With r2SCAN, we obtain for ZnGeAsP (space group I212121) (1 + 1 superlattice) a mean distance from As to its 4 nearest neighbours of 2.431 Å.
Calculations on In<sub>3</sub>AlAs<sub>2</sub>P<sub>2</sub> (space group Cm, monoclinic) ((2+2) SL) with PBEsol yield a mean distance from As to its 4 nearest neighbours of 2.595 Å and a mean distance from P to its 4 nearest neighbours of 2.498 Å.
Calculations on InGa<sub>2</sub>AlAs<sub>2</sub>P<sub>2</sub> (space group Pm, monoclinic) ((1+1) SL) with PBEsol yield a mean distance from As to its 4 nearest neighbours of 2.481 Å and a mean distance from P to its 4 nearest neighbours of 2.429 Å.
Calculations on In<sub>4</sub>Ga<sub>2</sub>Sb<sub>3</sub>As<sub>3</sub> (space group Pmn2<sub>1</sub>, orthorhombic) ((2+2) SL) with r2SCAN yield a mean distance from As to its 4 nearest neighbours of 2.611 Å.
With PBEsol, we obtain for Ga2PAs (space group Cm) a mean distance from As to its 4 nearest neighbours of 2.431 Å.
With PBEsol, we obtain for Ga<sub>2</sub>SbAs (space group Pmn2<sub>1</sub>, orthorhombic) ((4+4) SL) a mean distance from As to its 4 nearest neighbours of 2.489 Å.